ordered W0.5Mo0.5B2 in P-3m1, biaxial ε_∥ = -1.2%, (0001) plane / PBEsol / volume: 8.9 Å³/atom
InAlN2 in P-4m2 / revTPSS / hole mass (harmonic mean over directions): 0.319 m_e